Interstitial F complexed with a Li-on-Ga substitution (F_{i}–Li_{Ga}) in wurtzite gallium nitride (No. 186) (charge -2, spin 1/2, about Cs symmetry, nucleus: Ga with 4 N at 1.93 to 1.98 Å, 1.93 Å from the atom with the most spin, mean of 2 alike) was studied in DFT-HSE06, where its quadrupole coupling eQVzz/h of ⁶⁹Ga equals 20.3 MHz, its field-gradient asymmetry η equals 0.74, its net spin on the atom (in its Voronoi cell) equals -0.007 electrons, its net s spin on the atom (in its PAW sphere) equals -0.005 electrons, its net p spin on the atom (in its PAW sphere) equals -0.010 electrons and its net d spin on the atom (in its PAW sphere) equals 0.004 electrons.
Within DFT-HSE06, a Zn-on-Ga substitution complexed with a F-on-O substitution (ZnGa–FO) in monoclinic gallium oxide (charge +1, spin 1/2, on the Ga site with 4 O at a mean 1.84 Å and the O site with 3 Ga at a mean 1.91 Å, about C1 symmetry, nucleus: Ga with 6 O at 1.92 to 2.07 Å, 2.03 Å from the atom with the most spin) (remark: the sign means little, as η is near 1) is found to have a quadrupole coupling eQVzz/h of ⁶⁹Ga of 11.0 MHz and a field-gradient asymmetry η of 0.98.